Computed values

Task: estimate the r2SCAN+U result for NaPbMoF6 (space group P-31c, #163).
Answer: number of electrons in occupied 6s states per Pb atom 1.9, normalized first moment of the occupied Pb 6s projected density of states about the VBM -5.84 eV, number of electrons in occupied 6p states per Pb atom 0.6, normalized first moment of the occupied Pb 6p projected density of states about the VBM -5.09 eV, number of electrons in occupied 4d states per Mo atom 3.9 and normalized first moment of the occupied Mo 4d projected density of states about the VBM -2.48 eV

Task: estimate the DFT-r2SCAN result for La2ZrIr3Ge4 (space group P-4m2).
Answer: number of electrons in occupied 5d states per La atom 2.1, centre of gravity of the occupied La 5d states with respect to the Fermi energy -2.72 eV, number of electrons in occupied 4f states per La atom 0.2, centre of gravity of the occupied La 4f states with respect to the Fermi energy -1.66 eV, number of electrons in occupied 4d states per Zr atom 3.0 and centre of gravity of the occupied Zr 4d states with respect to the Fermi energy -2.21 eV

Q: What does DFT-r2SCAN give for YMg2GaGe2 (space group Pmc21, #26)?
A: The number of electrons in occupied 4s states per Ge atom is 1.5, the centre of gravity of the occupied Ge 4s states with respect to the Fermi energy is -8.83 eV, the number of electrons in occupied 4p states per Ge atom is 3.5 and the centre of gravity of the occupied Ge 4p states with respect to the Fermi energy is -3.02 eV.

Q: What does DFT-r2SCAN give for Mg3Rh4Si (space group R-3m, #166)?
A: The number of electrons in occupied 4d states per Rh atom is 8.7, the centre of gravity of the occupied Rh 4d states with respect to the Fermi energy is -2.31 eV, the number of electrons in occupied 3p states per Si atom is 2.9 and the centre of gravity of the occupied Si 3p states with respect to the Fermi energy is -4.20 eV.

Q: What does DFT-r2SCAN give for K3Ag(SCN)4 (space group P21/c, #14)?
A: The number of electrons in occupied 3p states per K atom is 6.0, the normalized first moment of the occupied K 3p projected density of states about the VBM is -12.41 eV, the number of electrons in occupied 4d states per Ag atom is 9.9, the normalized first moment of the occupied Ag 4d projected density of states about the VBM is -2.27 eV, the number of electrons in occupied 2p states per C atom is 2.1 and the normalized first moment of the occupied C 2p projected density of states about the VBM is -4.05 eV.

Task: estimate the r2SCAN+U result for Mn3SnO6 (space group Pc, #7).
Answer: number of electrons in occupied 2p states per O atom 5.1 and normalized first moment of the occupied O 2p projected density of states about the VBM -3.69 eV

Task: estimate the r2SCAN+U result for CsFeAlF6 (space group Pnma, #62).
Answer: number of electrons in occupied 5p states per Cs atom 6.0, normalized first moment of the occupied Cs 5p projected density of states about the VBM -7.85 eV, number of electrons in occupied 3d states per Fe atom 6.1, normalized first moment of the occupied Fe 3d projected density of states about the VBM -3.19 eV, number of electrons in occupied 3p states per Al atom 0.5 and normalized first moment of the occupied Al 3p projected density of states about the VBM -7.00 eV

Q: What does DFT-r2SCAN give for CrCo3 (space group Pmmn, #59)?
A: The number of electrons in occupied 3d states per Cr atom is 5.1, the centre of gravity of the occupied Cr 3d states with respect to the Fermi energy is -2.75 eV, the number of electrons in occupied 3d states per Co atom is 7.8 and the centre of gravity of the occupied Co 3d states with respect to the Fermi energy is -2.71 eV.

Task: estimate the r2SCAN+U result for Li3Mo(PO4)2 (space group C2/m, #12).
Answer: number of electrons in occupied 4d states per Mo atom 4.0, normalized first moment of the occupied Mo 4d projected density of states about the VBM -2.53 eV, number of electrons in occupied 3p states per P atom 1.1, normalized first moment of the occupied P 3p projected density of states about the VBM -6.10 eV, number of electrons in occupied 2p states per O atom 5.1 and normalized first moment of the occupied O 2p projected density of states about the VBM -3.83 eV

Q: What does r2SCAN+rVV10 give for C10H8ClN3O4 (space group P21, #4)?
A: The number of electrons in occupied 2p states per N atom is 3.0, the normalized first moment of the occupied N 2p projected density of states about the VBM is -6.35 eV, the number of electrons in occupied 3p states per Cl atom is 5.0 and the normalized first moment of the occupied Cl 3p projected density of states about the VBM is -2.78 eV.

Task: estimate the r2SCAN+rVV10 result for Y2AgSb4 (space group P-4m2, #115).
Answer: number of electrons in occupied 4d states per Y atom 2.2, centre of gravity of the occupied Y 4d states with respect to the Fermi energy -2.46 eV, number of electrons in occupied 4d states per Ag atom 9.7, centre of gravity of the occupied Ag 4d states with respect to the Fermi energy -5.36 eV, number of electrons in occupied 5s states per Sb atom 1.6 and centre of gravity of the occupied Sb 5s states with respect to the Fermi energy -9.24 eV

Q: What does r2SCAN+rVV10 give for CsYHgSe3 (space group Cmcm, #63)?
A: The number of electrons in occupied 5p states per Cs atom is 6.0, the normalized first moment of the occupied Cs 5p projected density of states about the VBM is -8.12 eV, the number of electrons in occupied 4d states per Y atom is 1.8, the number of electrons in occupied 5d states per Hg atom is 9.9, the normalized first moment of the occupied Hg 5d projected density of states about the VBM is -6.71 eV and the number of electrons in occupied 4p states per Se atom is 4.9.

Task: estimate the DFT-r2SCAN result for PuCoSn (space group P-62m, #189).
Answer: number of electrons in occupied 6d states per Pu atom 2.7, centre of gravity of the occupied Pu 6d states with respect to the Fermi energy -2.69 eV, number of electrons in occupied 5f states per Pu atom 5.3, centre of gravity of the occupied Pu 5f states with respect to the Fermi energy -1.02 eV, number of electrons in occupied 3d states per Co atom 7.8 and centre of gravity of the occupied Co 3d states with respect to the Fermi energy -1.80 eV

Task: estimate the DFT-r2SCAN result for La2Cu2Zn3 (space group C2/m, #12).
Answer: number of electrons in occupied 3d states per Zn atom 10 and centre of gravity of the occupied Zn 3d states with respect to the Fermi energy -7.35 eV

Task: estimate the r2SCAN+rVV10 result for Ga3AlSb4 (space group P-43m, #215).
Answer: number of electrons in occupied 4s states per Ga atom 1.1, normalized first moment of the occupied Ga 4s projected density of states about the VBM -6.95 eV, number of electrons in occupied 4p states per Ga atom 2.0, number of electrons in occupied 3p states per Al atom 1.9, number of electrons in occupied 5s states per Sb atom 1.4 and normalized first moment of the occupied Sb 5s projected density of states about the VBM -9.63 eV

Task: estimate the r2SCAN+rVV10 result for Gd2AlSiI2 (space group P3m1).
Answer: number of electrons in occupied 5p states per I atom 5.2 and centre of gravity of the occupied I 5p states with respect to the Fermi energy -3.91 eV

Q: What does DFT-r2SCAN give for YHfNi2As2 (space group P63/mmc, #194)?
A: The number of electrons in occupied 4d states per Y atom is 2.2, the number of electrons in occupied 5d states per Hf atom is 3.1, the centre of gravity of the occupied Hf 5d states with respect to the Fermi energy is -3.02 eV, the number of electrons in occupied 3d states per Ni atom is 8.9, the centre of gravity of the occupied Ni 3d states with respect to the Fermi energy is -2.17 eV and the number of electrons in occupied 4s states per As atom is 1.5.

Q: What does r2SCAN+rVV10 give for In2TaF8 (space group P-1)?
A: The number of electrons in occupied 2p states per F atom is 5.5 and the centre of gravity of the occupied F 2p states with respect to the Fermi energy is -6.93 eV.

Q: What does r2SCAN+rVV10 give for Y5AuSb2 (space group Pnma, #62)?
A: The number of electrons in occupied 5p states per Sb atom is 3.9 and the centre of gravity of the occupied Sb 5p states with respect to the Fermi energy is -3.19 eV.

Task: estimate the DFT-r2SCAN result for K3PrPm2O6 (space group C2/m).
Answer: number of electrons in occupied 2p states per O atom 5.0 and normalized first moment of the occupied O 2p projected density of states about the VBM -0.89 eV

Task: estimate the DFT-r2SCAN result for La2GdSbO7 (space group Imma).
Answer: number of electrons in occupied 2p states per O atom 4.9 and normalized first moment of the occupied O 2p projected density of states about the VBM -1.97 eV

Q: What does DFT-r2SCAN give for Ba4TiIrO8 (space group Cmmm, #65)?
A: The number of electrons in occupied 2p states per O atom is 5.1 and the normalized first moment of the occupied O 2p projected density of states about the VBM is -3.25 eV.

Task: estimate the DFT-r2SCAN result for SrCu2BSe4 (space group I-42m, #121).
Answer: number of electrons in occupied 3d states per Cu atom 9.7, centre of gravity of the occupied Cu 3d states with respect to the Fermi energy -2.23 eV, number of electrons in occupied 2p states per B atom 2.3, number of electrons in occupied 4p states per Se atom 4.7 and centre of gravity of the occupied Se 4p states with respect to the Fermi energy -3.18 eV

Q: What does DFT-r2SCAN give for Ba2Pd4AgGe3 (space group P-4m2, #115)?
A: The number of electrons in occupied 4s states per Ge atom is 1.6, the centre of gravity of the occupied Ge 4s states with respect to the Fermi energy is -8.52 eV, the number of electrons in occupied 4p states per Ge atom is 3.1 and the centre of gravity of the occupied Ge 4p states with respect to the Fermi energy is -2.78 eV.

Task: estimate the DFT-r2SCAN result for Ta6W (space group C2/m).
Answer: number of electrons in occupied 5d states per Ta atom 4.0, centre of gravity of the occupied Ta 5d states with respect to the Fermi energy -1.82 eV, number of electrons in occupied 5d states per W atom 5.0 and centre of gravity of the occupied W 5d states with respect to the Fermi energy -2.01 eV

Q: What does r2SCAN+rVV10 give for Zr2Br3Cl3 (space group Pm)?
A: The number of electrons in occupied 4d states per Zr atom is 2.5, the normalized first moment of the occupied Zr 4d projected density of states about the VBM is -4.32 eV, the number of electrons in occupied 4p states per Br atom is 5.3, the normalized first moment of the occupied Br 4p projected density of states about the VBM is -4.66 eV, the number of electrons in occupied 3p states per Cl atom is 5.3 and the normalized first moment of the occupied Cl 3p projected density of states about the VBM is -5.47 eV.

Q: What does DFT-r2SCAN give for Gd8Rh5C12 (space group C2/m)?
A: The number of electrons in occupied 2p states per C atom is 3.1 and the centre of gravity of the occupied C 2p states with respect to the Fermi energy is -5.12 eV.

Q: What does DFT-r2SCAN give for La2CuN (space group Cmcm)?
A: The number of electrons in occupied 2p states per N atom is 3.9 and the centre of gravity of the occupied N 2p states with respect to the Fermi energy is -2.79 eV.

Task: estimate the DFT-r2SCAN result for AgScSbS4 (space group Imma, #74).
Answer: number of electrons in occupied 4d states per Ag atom 9.8, centre of gravity of the occupied Ag 4d states with respect to the Fermi energy -3.38 eV, number of electrons in occupied 3d states per Sc atom 1.6, number of electrons in occupied 5s states per Sb atom 1.7, centre of gravity of the occupied Sb 5s states with respect to the Fermi energy -9.21 eV and number of electrons in occupied 5p states per Sb atom 2.3

Q: What does r2SCAN+rVV10 give for Ag15Nb2V3S20 (space group P-42m)?
A: The number of electrons in occupied 4d states per Ag atom is 9.7, the normalized first moment of the occupied Ag 4d projected density of states about the VBM is -4.04 eV, the number of electrons in occupied 4d states per Nb atom is 4.1, the number of electrons in occupied 3d states per V atom is 3.8, the normalized first moment of the occupied V 3d projected density of states about the VBM is -3.15 eV and the number of electrons in occupied 3p states per S atom is 4.7.

Q: What does r2SCAN+U+rVV10 give for Fe2SnCl8 (space group C2/m)?
A: The number of electrons in occupied 3d states per Fe atom is 5.9, the normalized first moment of the occupied Fe 3d projected density of states about the VBM is -5.85 eV, the number of electrons in occupied 5s states per Sn atom is 1.9, the normalized first moment of the occupied Sn 5s projected density of states about the VBM is -4.41 eV, the number of electrons in occupied 5p states per Sn atom is 1.3 and the number of electrons in occupied 3p states per Cl atom is 5.5.

Q: What does DFT-r2SCAN give for La2ScSi2 (space group Immm, #71)?
A: The number of electrons in occupied 5d states per La atom is 2.2, the centre of gravity of the occupied La 5d states with respect to the Fermi energy is -1.76 eV, the number of electrons in occupied 4f states per La atom is 0.1, the centre of gravity of the occupied La 4f states with respect to the Fermi energy is -1.41 eV, the number of electrons in occupied 3d states per Sc atom is 1.7 and the centre of gravity of the occupied Sc 3d states with respect to the Fermi energy is -1.47 eV.